{"formula": "Cu4CoPtNi2", "sg": "P4/mmm, tetragonal", "xc": "PBEsol", "E_form [eV atom⁻¹]": 0.1}
{"formula": "Zn3InMnO6", "sg": "Cm, monoclinic", "xc": "PBE+U", "E_form [eV atom⁻¹]": -1.9}